At the DFT (r2SCAN) level, the (101) facet of F1 O47 Sn15 Tc1 Zr8 in P1 shows a surface energy of 1.2 J/m2.